PBE0@PBE run on rock salt rubidium bromide (Fm-3m, no. 225) finished: calculated bandgap energy = 6.25 eV; vs experiment: band gap = 7.4 eV (rocksalt)